First-principles data

compound; symmetry; case; theory; result
SnMo2Se2Te4; P3m1; -; DFT (LDA); density of states within about 0.2 eV of the Fermi level 0.242 states/eV per atom
HfTiGe2O8; I-4; under biaxial strain of -1.6% in the (001) plane; DFT-r2SCAN; "median energy of the optical transitions 8.227 eV; energy relative to the unstrained cell 8.692 meV/atom; mean in-plane stress, positive in tension -8.615 GPa"
RaAgSH; P4/nmm; -; DFT-PBEsol; electron effective mass 0.22 electron masses
Y3Sc3B2N8; R3m; -; DFT-PBEsol; calculated band gap 0.00 eV